Calculated properties

compound & symmetry & method & remark & result \\
\hline
CuIn2PS2 & I-4m2 & WC & without LO-TO splitting & highest Γ-point phonon frequency 329 cm-1 \\
Sr$_{2}$CuO$_{4}$ & #139 & TM & - & V/N 13 Å^3/atom \\